chalcopyrite beryllium silicon nitride in I$\bar{4}$2d, interstitial nitrogen by HSE => (+/2+) charge transition level above the VBM 0.74 eV, (+/2+) charge transition level below the CBM 4.13 eV, (0/+) charge transition level above the VBM 2.37 eV, (0/+) charge transition level below the CBM 2.50 eV, (-/0) charge transition level above the VBM 3.67 eV, (-/0) charge transition level below the CBM 1.20 eV
baddeleyite-type hafnium oxide, nitrogen incorporated on the oxygen sublattice neighboring an oxygen vacancy defect by PBE0 (remark: at or just beyond a band edge in HSE06) => (3-/2-) charge transition level above the VBM 6.22 eV, (3-/2-) charge transition level below the CBM 0.23 eV
As4 Be1 Si2 Zn1 in I$\bar{4}$, arsenic vacancy defect by HSE => (0/+) charge transition level above the VBM 0.57 eV, (0/+) charge transition level below the CBM 1.19 eV, (-/0) charge transition level above the VBM 0.74 eV, (-/0) charge transition level below the CBM 1.02 eV
B6 O18 Sr7 Zr1 in R$\bar{3}$, zirconium on the strontium site, Wyckoff position 3a (0, 0, 0) by DD-RSH-CAM (remark: further charges may be stable) => (+/2+) charge transition level above the VBM 6.38 eV, (+/2+) charge transition level below the CBM 1.69 eV, (0/+) charge transition level above the VBM 7.00 eV, (0/+) charge transition level below the CBM 1.07 eV